First-principles data

- Sm3SbO7 [Cmcm]: r²SCAN elastic constant C11 253 GPa, elastic constant C12 102 GPa, elastic constant C13 103 GPa, elastic constant C22 284 GPa, elastic constant C23 122 GPa, elastic constant C33 300 GPa
- MgNaRb2Cl5 [Cmc21]: HSE06 calculated direct gap E_g^dir 5.88 eV, calculated E_gap with SO coupling 5.88 eV
- MgRh3Al2 [P4/mmm]: r²SCAN volume per atom 13.7 Å^3/atom
- MgN2H6I2 [C2/m]: r2SCAN+rVV10 occupation n_2p per N atom 4.4, normalized first moment of the occupied N 2p projected density of states about the VBM -5.63 eV, occupation n_1s per H atom 0.5, normalized first moment of the occupied H 1s projected density of states about the VBM -6.89 eV, occupation n_5p per I atom 5.7, normalized first moment of the occupied I 5p projected density of states about the VBM -1.03 eV
- Zn3AsBr3 [Pm]: r2SCAN+rVV10 Zn–As nearest-neighbor distance 2.34 Å, Zn–Br nearest-neighbor distance 2.43 Å
- PuYBr6 [C2]: r2SCAN+rVV10 E_hull 25 meV/atom, cohesive energy 4.13 eV/atom, D_calc 4.75 g/cm3, SOC-corrected formation energy -1.992 eV/atom
- RhBa6S [R-3]: r²SCAN net spin moment 0.10 Bohr magnetons per atom
- Na2BaAl4Si4O16 [Iba2]: r2SCAN shifted to the HSE06 gap refractive index along the a axis at 589 nm 1.56, b-axis refractive index at 589 nm 1.57, index of refraction along c at a wavelength of 589 nm 1.56 [experimental value: Na2BaAl4Si4O16 (banalsite, Ibam): refractive index = 1.5775 (at 589 nm, greatest principal value), refractive index = 1.571 (at 589 nm, middle principal value)]
- RaDyAgS3 [C2/m]: r2SCAN+rVV10 Ag–S nearest-neighbor distance 2.60 Å, Dy–S nearest-neighbor distance 2.75 Å, Ra–S nearest-neighbor distance 3.11 Å
- Ga5CoMg [P4/mmm]: r²SCAN real part ε_1 of the complex permittivity for 633 nm light -7.0, imaginary part of the dielectric function at 633 nm 33
- C6H18Cl4N2Pt [P21/c]: r2SCAN+rVV10 rate of change of the band gap with pressure -32.5 meV/GPa, calculated slope of E_g versus the natural logarithm of volume 0.41 eV, calculated derivative of the smallest direct gap with respect to ln V 0.20 eV, B 12.5 GPa
- Th2KSe6 [Immm]: r2SCAN+rVV10 principal EFG component V_zz at the K site 0.65 ×10²¹ V/m², asymmetry parameter η of the K EFG tensor 0.38, K quadrupolar coupling magnitude 0.941 MHz, highest NQR transition frequency for K 0.482 MHz, principal EFG component V_zz at the Th site 11.8 ×10²¹ V/m², asymmetry parameter η of the Th EFG tensor 0.20
- BiAgY2O6 [R3]: HSE06 calculated direct gap E_g^dir 2.19 eV, calculated E_gap with SO coupling 2.08 eV, calculated SOC-corrected minimum direct gap 2.12 eV
- AgCu2PtSc4 [R-3m]: r²SCAN occupation n_3d per Sc atom 1.9, band center ε_3d − E_F of occupied Sc states -2.11 eV, occupation n_5d per Pt atom 9.0, band center ε_5d − E_F of occupied Pt states -4.00 eV, occupation n_3d per Cu atom 9.7, band center ε_3d − E_F of occupied Cu states -3.16 eV
- VNb6Tl2Cl18 [R-3]: r2SCAN+U rate of change of the band gap with pressure -17.0 meV/GPa, calculated slope of E_g versus the natural logarithm of volume 0.55 eV, calculated derivative of the smallest direct gap with respect to ln V 0.41 eV, log-log slope of magnetic moment versus volume -0.02, B 32.4 GPa
- Ta2MnS5 [Cmcm]: r2SCAN+rVV10 occupation n_3d per Mn atom 5.6, band center ε_3d − E_F of occupied Mn states -2.58 eV, occupation n_5d per Ta atom 3.8, occupation n_3p per S atom 4.5, band center ε_3p − E_F of occupied S states -3.89 eV